Simulation summary

According to r2SCAN, Ba3Sr2Al5Sn in P-6m2 has a wavelength (dip in reflectance) of 480 nm and a reflectance (dip in reflectance) of 45 %.
According to r2SCAN, CoSbS2 in R-3m has a wavelength (dip in reflectance) of 570 nm and a reflectance (dip in reflectance) of 48 %.
According to r2SCAN, Ba4Cu3Al in Pmm2 has a wavelength (dip in reflectance) of 420 nm and a reflectance (dip in reflectance) of 41 %.
At the r2SCAN+U level, gadolinium nickelate (GdNiO3) in R-3c shows a wavelength (dip in reflectance) of 460 nm and a reflectance (dip in reflectance) of 11 %.
According to r2SCAN, TaNiRhPt in I-4m2 has a wavelength (dip in reflectance) of 700 nm and a reflectance (dip in reflectance) of 49 %.
At the r2SCAN level, LaAgAu2 in Fm-3m shows a wavelength (dip in reflectance) of 620 nm and a reflectance (dip in reflectance) of 54 %.
At the r2SCAN level, PtZnAl2 in Cmcm shows a wavelength (dip in reflectance) of 520 nm and a reflectance (dip in reflectance) of 51 %.
At the r2SCAN level, MgAg3Zn in C2/c shows a wavelength (dip in reflectance) of 470 nm and a reflectance (dip in reflectance) of 63 %.
At the r2SCAN level, Cu5Zn3 in Cmmm shows a wavelength (dip in reflectance) of 480 nm and a reflectance (dip in reflectance) of 44 %.
At the r2SCAN level, HfTa5Nb4 in P4/mmm shows a wavelength (dip in reflectance) of 540 nm and a reflectance (dip in reflectance) of 43 %.
According to r2SCAN, Sc3WC3 in Cmcm has a wavelength (dip in reflectance) of 400 nm and a reflectance (dip in reflectance) of 34 %.
At the r2SCAN level, Pt2Sn5 in R-3m shows a wavelength (dip in reflectance) of 660 nm and a reflectance (dip in reflectance) of 63 %.